Calculated properties

Within DFT-PBEsol, tetragonal AlCuCoW (P4mm) (-1% strain applied along the [100] axis) is found to have a cell volume per atom of 12.5 Å^3/atom. Within DFT-r2SCAN, tetragonal Zr$_{2}$LaKO$_{6}$ (I-42m) (under biaxial strain of -3.6% in the (001) plane) is found to have a conduction-band effective mass of 1.10 m₀.